DFT results

At the transition-state theory on r2SCAN+rVV10 level, the reaction O-H* + RuO4 → O-RuO3(OH)* on OH-terminated amorphous Al<sub>2</sub>O<sub>3</sub> (7.2 OH nm⁻²) (supercell area 1.11 nm², p<sub>gas</sub> = 10 Pa) (remark: this method missed its lab check on sticking probabilities; one patch of a glass that a learned potential made; the slab has a lower form) shows a log10(k_−1/s⁻¹) for the reverse step at 250 °C of 4.1.

According to transition-state theory on r2SCAN+rVV10, the reaction O-H* + MoCl5 → O-MoCl4* + HCl at a full inhibitor layer of trimethoxy(propyl)silane (bound by Si(nPr)(OMe)3 + H* → SiC5H13O2* + CH4O; 1.6 per nm²) on amorphous Ta2O5 with 4.7 OH per nm² (1.27 nm² cell, gas at 10 Pa) (remark: not checked against measurements; one patch of a glass that a learned potential made; the slab has a lower form; with estimated vibrations) has a log10 of the site-normalized net reaction rate in s⁻¹ at 250 °C, with competing channels neglected of -1.3, a log10 of the site-normalized net reaction rate in s⁻¹ at 400 °C, with competing channels neglected of -1.1 and a log10 of the site-normalized net reaction rate in s⁻¹ at 550 °C, with competing channels neglected of -1.0.